Calculated properties

At the PBE+D3(BJ) level, BiSb3Te6 (space group Pm) (-2% uniaxial strain along [010]) shows a lattice parameter a of 7.502 Å, a b lattice parameter of 4.213 Å, a length of lattice vector c of 10.40 Å, a theoretical density of 6.999 g/cm^3, an average distance from each atom to its closest neighbor of 3.027 Å and a distance from antimony to the closest atom in its first coordination shell of 2.982 Å.
According to PBEsol, LaYTe3 (space group P3m1) has a lowest zone-centre optic mode frequency (negative when imaginary) of 57.62 cm⁻¹.
According to MACE-MPA-0 (machine-learned potential), Ba2NbO6Sb (space group P4/mmm) has an atomic volume of 15.5 Å³ per atom.
At the PBE+D3(BJ) level, gold dioxide (space group Cmcm) (on the lattice of CuO2) shows an average distance from each atom to its closest neighbor of 1.938 Å and an Au-site bond length averaged over the 6 nearest neighbours of 2.070 Å.
According to PBE, GaO7ScSi2 (space group C2) has an atomic volume of 11.2 Å³ per atom.
According to PBE, AlB3N4 (space group P3m1) (-1% biaxial strain in the (11-20) plane) has a lattice parameter a of 2.688 Å, a length of lattice vector c of 8.887 Å, a theoretical density of 3.423 g/cm^3, an average distance from each atom to its closest neighbor of 1.577 Å, a distance from nitrogen to the closest atom in its first coordination shell of 1.515 Å and a maximum first-shell bond length around nitrogen of 1.651 Å.
According to PBE, IrMn3 (space group P63/mmc) has a DOS near E_F (about ±0.2 eV) of 1.109 states/eV per atom.
According to PET-OMAD-S (machine-learned potential), Cs2Ge2Cl3Br3 (space group P-4m2) (at 0.5 GPa) has an atomic volume of 30.0 Å³ per atom.